DFT results

Q: What does r2SCAN+U fit to orders give for LaFe₃O₆ (C2/m) (transition: Néel)?
A: The θCW (fit to energies of magnetic configurations) is 55 K, the spin-wave bandwidth from exchange constants fitted to magnetic orderings is 15 meV and the magnon velocity from energy mapping is 0.8 km s⁻¹.

Q: What does r2SCAN+U fit to orders give for polar corundum gallium iron oxide (transition: Néel)?
A: The θCW (fit to energies of magnetic configurations) is -605 K, the spin-wave bandwidth from exchange constants fitted to magnetic orderings is 61 meV and the magnon velocity from energy mapping is 20.8 km s⁻¹.